First-principles data

- EtOH adsorbed on fluorinated bixbyite Y2O3(111), with 9.3 F per nm², coverage 0.52 × 10¹⁴ cm⁻², molecular state: ωB97M-V//r²SCAN+rVV10 (remark: not checked against measurements; one of several forms of this termination) E_ads (negative for stable adsorption) -1.04 eV
- EtCOOH adsorbed on bare monoclinic HfO2(-111), coverage 0.76 × 10¹⁴ cm⁻², molecular state: rev-vdW-DF2//r²SCAN+rVV10 (remark: at best metastable, as a reacted form is lower in r2SCAN+rVV10; a bond of the surface opens) E_ads (negative for stable adsorption) -1.68 eV
- Si2H6 adsorbed on Ni/Si-terminated NiSi(111) precovered with 0.6 iPr-dad per nm², 1.54 nm² cell, iPr-dad: 1,4-diisopropyl-1,4-diazabutadiene: rev-vdW-DF2 (remark: this method missed its lab check on clean surfaces; an adsorbed state may be short-lived) adsorption energy (negative values indicate binding) -0.49 eV
- chd adsorbed on Rh(111) precovered with 9.9 F per nm², 1.01 nm² cell, chd: 1,3-cyclohexadiene: optB88-vdW//rev-vdW-DF2 (remark: the same calculation in rev-vdW-DF2 missed its lab check on clean surfaces) adsorption energy (negative values indicate binding) -2.53 eV, coverage-induced change in adsorption energy from the clean surface (positive if weaker) -0.22 eV
- H₂O on EtCp-precovered Mo(110) (2.3 EtCp/nm²), 1.75 nm² surface supercell: RPBE//rev-vdW-DF2 (remark: the same calculation in rev-vdW-DF2 missed its lab check on clean surfaces) adsorption energy (negative values indicate binding) 0.39 eV
- Ti(NMe2)4 adsorbed on Si(110), with one H on each top Si atom, coverage 0.80 × 10¹⁴ cm⁻², molecular state: rev-vdW-DF2//r²SCAN+rVV10 (remark: not checked against measurements) E_ads (negative for stable adsorption) -0.54 eV
- NO on η2-CuAl(001) with mixed Al/Cu termination (cell axes ordered b < c < a): RPBE//rev-vdW-DF2 (remark: the same calculation in rev-vdW-DF2 missed its lab check) adsorption energy (negative values indicate binding) -1.79 eV, ΔEf (vs. NH₃(g), H₂O(g), H₂(g)) 2.30 eV
- CO adsorption on GaN(0001) with F coverage of three quarters relative to the top Ga atoms, coverage 0.95 × 10¹⁴ cm⁻², molecular state: r²SCAN+rVV10 (remark: not checked against measurements; the slab has an unscreened polarization field) E_ads (negative for stable adsorption) -0.99 eV
- CO-precovered (3.0 nm⁻²), Si-terminated Mo₃Si(110) with adsorbed Si₂Cl₆, 1.35 nm² surface supercell: RPBE//rev-vdW-DF2 (remark: the same calculation in rev-vdW-DF2 missed its lab check on clean surfaces) adsorption energy (negative values indicate binding) 0.44 eV
- cyclo[CH(SiCl3)CHCHCHCH] adsorbed on Si-terminated HfSi(210) (axes b < c < a): r²SCAN+rVV10//rev-vdW-DF2 (remark: the same calculation in rev-vdW-DF2 missed its lab check) adsorption energy (negative values indicate binding) -1.20 eV, energy of formation from HCl(g), SiH₄(g), CH₄(g) and H₂(g) 2.88 eV
- HNMe2 adsorbed on fluorinated MgO(111), with 13.1 bridging F per nm², coverage 1.09 per nm², intact: rev-vdW-DF2//r²SCAN+rVV10 (remark: not checked against measurements) E_ads (negative for stable adsorption) -0.25 eV
- HI adsorbed on Ru(0001) precovered with 6.9 CH3 per nm², 1.02 nm² cell: r²SCAN+rVV10//rev-vdW-DF2 (remark: the same calculation in rev-vdW-DF2 missed its lab check on clean surfaces) adsorption energy (negative values indicate binding) -0.26 eV
- SiHCl₃/RhSi(011) (MnP-type, b < a < c setting, Si-terminated) with 7.6 Cl/nm² preadsorbed, 1.58 nm² surface supercell: rev-vdW-DF2 (remark: this method missed its lab check on clean surfaces) adsorption energy (negative values indicate binding) -0.32 eV
- SiMe3Cl adsorbed on α-cristobalite SiO2(101) with 4.9 Cl per nm², coverage 0.61 × 10¹⁴ cm⁻², molecular state: r²SCAN+rVV10 (remark: not checked against measurements) E_ads (negative for stable adsorption) -0.33 eV
- surface-bound AlCl₃ on aluminum-terminated Ni₂Al₃(101̄1): optB88-vdW//rev-vdW-DF2 (remark: the same calculation in rev-vdW-DF2 missed its lab check) adsorption energy (negative values indicate binding) -2.65 eV, formation energy relative to Al(s), HCl(g) and H₂(g) -5.93 eV
- TaF₅ on the Si-terminated (101̄2) surface of TaSi₂ precovered with 6.5 I/nm², 1.53 nm² surface supercell: r²SCAN+rVV10//rev-vdW-DF2 (remark: the same calculation in rev-vdW-DF2 missed its lab check on clean surfaces; the surface itself rearranges; an adsorbed state may be short-lived; the search may have missed a lower arrangement of the layer) adsorption energy (negative values indicate binding) -0.66 eV
- F₂ on freestanding 1L-WS₂, coverage 0.72 × 10¹⁴ cm⁻², molecular state: r²SCAN+rVV10 (remark: not checked against measurements; at best metastable, as a reacted form is lower in r2SCAN+rVV10) E_ads (negative for stable adsorption) -0.12 eV
- CH₃CN on the Si-terminated (111) surface of CoSi₂ precovered with 2.7 Co/nm², 1.12 nm² surface supercell: optB88-vdW//rev-vdW-DF2 (remark: the same calculation in rev-vdW-DF2 missed its lab check on clean surfaces) adsorption energy (negative values indicate binding) -1.27 eV, coverage-induced change in adsorption energy from the clean surface (positive if weaker) -0.09 eV
- GaMe3 adsorbed on bare monoclinic WO3(001), coverage 0.92 × 10¹⁴ cm⁻², molecular state: r²SCAN+rVV10 (remark: not checked against measurements; at best metastable, as a reacted form is lower in r2SCAN+rVV10) E_ads (negative for stable adsorption) -0.91 eV
- HBr on Cl- and NH-terminated β-Si₃N₄(0001) (6.0 and 6.0 per nm², respectively), coverage 0.67 × 10¹⁴ cm⁻², molecular state: HSE06-D3//r²SCAN+rVV10 (remark: not checked against measurements) E_ads (negative for stable adsorption) -0.20 eV
- SiMe3Cl adsorbed on Ge(111), with one Cl on each top Ge atom, coverage 0.80 × 10¹⁴ cm⁻², molecular state: ωB97M-V//r²SCAN+rVV10 (remark: not checked against measurements) E_ads (negative for stable adsorption) -0.33 eV
- AlCpCl2 adsorbed on Al-terminated NiAl(100): RPBE//rev-vdW-DF2 (remark: the same calculation in rev-vdW-DF2 missed its lab check; an adsorbate's ring lies on the surface, and has nearly left its metal; some starts fell apart, so it may be short-lived) adsorption energy (negative values indicate binding) -1.71 eV, formation energy taking Al(s), CH₄(g), HCl(g) and H₂(g) as the reference states 2.71 eV
- H₂O₂ on non-crystalline Al₂O₃ with 7.2 F per nm², coverage 0.90 × 10¹⁴ cm⁻², molecular state: rev-vdW-DF2//r²SCAN+rVV10 (remark: not checked against measurements; one small patch, and a learned potential made the glass; the surface is metastable, as it has a lower form; a bond of the surface opens) E_ads (negative for stable adsorption) -1.21 eV
- CH₃CH(CH₂)CH₃-precovered (3.6 nm⁻²), Al-terminated Al₃Ta(110) with adsorbed Ta(CH₃)₃Cl₂, 1.4 nm² surface supercell: RPBE//rev-vdW-DF2 (remark: the same calculation in rev-vdW-DF2 missed its lab check on clean surfaces) adsorption energy (negative values indicate binding) 0.67 eV
- Ti(C₆H₆)₂ on Si-terminated C54 TiSi₂(111) with 8.8 preadsorbed Si atoms per nm², 1.82 nm² surface supercell: RPBE//rev-vdW-DF2 (remark: the same calculation in rev-vdW-DF2 missed its lab check on clean surfaces; the search may have missed a lower arrangement of the layer) adsorption energy (negative values indicate binding) -0.53 eV, coverage-induced change in adsorption energy from the clean surface (positive if weaker) -0.77 eV
- adsorbed Si₂H₆ on Me-amd-precovered (2.5 nm⁻²) Ir(111), 1.61 nm² cell, Me-amd: N,N'-dimethylacetamidinate: optB88-vdW//rev-vdW-DF2 (remark: the same calculation in rev-vdW-DF2 missed its lab check on clean surfaces; it may split as it lands) adsorption energy (negative values indicate binding) -0.59 eV
- atomic N/Re(0001), clean surface, at an adsorbate coverage of 0.95 per square nanometre: r²SCAN+rVV10 (remark: this method missed its lab check) E_ads (negative for stable adsorption) -6.49 eV, adsorption energy using one-half the total energy of free N₂ as the zero -1.69 eV
- HCl on nickel-terminated δ-Ni₂Si(100) (axes b < a < c) with a pre-existing hydrogen coverage of 11.5 atoms per nm², 1.05 nm² surface supercell: r²SCAN+rVV10//rev-vdW-DF2 (remark: the same calculation in rev-vdW-DF2 missed its lab check on clean surfaces; an adsorbed state may be short-lived) adsorption energy (negative values indicate binding) -0.38 eV, coverage-induced change in adsorption energy from the clean surface (positive if weaker) 0.22 eV
- ZrCl₄ on clean Ni(100), coverage 1.04 × 10¹⁴ cm⁻², molecular state: vdW-DF2 (remark: the same calculation in r2SCAN+rVV10 missed its lab check) E_ads (negative for stable adsorption) -1.50 eV
- XeF₂ on the unpassivated (101̄0) face of wurtzite ZnO, coverage 0.75 × 10¹⁴ cm⁻², molecular state: r²SCAN+rVV10 (remark: not checked against measurements; at best metastable, as a reacted form is lower in r2SCAN+rVV10) E_ads (negative for stable adsorption) -0.88 eV
- GaEt3 adsorbed on bare GaAs(110), coverage 0.74 × 10¹⁴ cm⁻², molecular state: HSE06-D3//r²SCAN+rVV10 (remark: the same calculation in r2SCAN+rVV10 missed its lab check; at best metastable, as a reacted form is lower in r2SCAN+rVV10) E_ads (negative for stable adsorption) -1.49 eV
- CO on unpassivated TaC(100), coverage 0.78 × 10¹⁴ cm⁻², molecular state: vdW-DF2 (remark: the same calculation in r2SCAN+rVV10 missed its lab check) E_ads (negative for stable adsorption) -0.93 eV